Calculated properties

hexagonal-diamond germanium in P6₃/mmc by HSEsol → calculated widest band gap in the vicinity of the Fermi level 0.377 eV, calculated E_LUMO − E_HOMO 0.377 eV
Ir₄Mg₂SrSi₄ in I4̄2m, neutral missing Mg atom, 33-atom cell, μi = μi(pure element) by PET-OMat-S (machine-learned potential) → formation enthalpy 1.82 eV
Pt₅Rh, slab cut parallel to the (100) plane, thickness ~10 Å, Pd replacing the outermost Pt atoms by r2SCAN → work function Φ 5.04 eV
InTi₂N MAX phase, Hf incorporated on the In sublattice, 12.5% Hf-doped by r²SCAN+SOC → electronic density of states near the Fermi level (within about 0.4 eV) 0.560 states/eV per atom
Ni₃Fe₂Mn₅ in P4/mmm, (110) facet, 4.0 Å thick by PBEsol (remark: doubtful) → spin polarisation in the vicinity of the Fermi level -16.68 %
SnVTi₂ in P4/mmm, (110) facet, 11.7 Å thick by LDA → electronic density of states near the Fermi level (within about 0.2 eV) 1.169 states/eV per atom
Ni₃Pt₃Co in R3m, (112̄0) facet, 4.0 Å thick by r2SCAN → work function Φ 4.74 eV
ZnCa₅O₆ in C2/m, Hg incorporated on the Zn sublattice, substitution level 1/4 by r2SCAN → cell parameter a 5.798 Å, cell length b 10.05 Å, unit-cell parameter c 5.792 Å, average of the 6 shortest interatomic distances from the doping site 2.454 Å, per-atom volume change ΔV/V0 1.520 %
orthorhombic beryllium silicon nitride in Pna2₁, (010) facet, 5.7 Å thick by HSE12s → calculated bandgap energy 5.54 eV
ZnCuHfMg in F4̄3m, (110) facet, 4.5 Å thick by HISS → work function Φ 3.90 eV
Al₄Rh₃ in R3̄m by HISS → electronic density of states near the Fermi level (within about 0.2 eV) 0.383 states/eV per atom
HfPo in P6₃/mmc, (101̄0) facet, 6.4 Å thick by r2SCAN → surface energy -0.01 J/m²
MgBaS₂ in Pnma, (100) facet, 10.7 Å thick by HSE06 → IP 5.75 eV
AgCuO₂ in I4₁22 by HSE06 → calculated bandgap energy 0.00 eV
Au₂La, slab cut parallel to the (110) plane, thickness ~8 Å, Cu replacing the outermost Au atoms by HSE06 → work function Φ 3.20 eV
ytterbium rhodium silicide in I4/mmm, neutral Si-on-Rh antisite, 25-atom cell, μi = μi(pure element) by MACE-MPA-0 (machine-learned potential) → formation enthalpy 2.42 eV